r2SCAN gives V_Ag^{0} in Ag2SrBaSb2 (space group No. 164) (24 atoms per supercell, pure elements as reference) a formation energy of 0.6 eV.